According to r2SCAN meta-GGA, AlCu2Sr2 (Immm) (element: Ga) has a mean binding energy of Ga in the voids of 0.730 eV per atom, a swelling on filling with Ga of 18.5 % and an energy above rivals once filled with Ga of 93 meV per atom.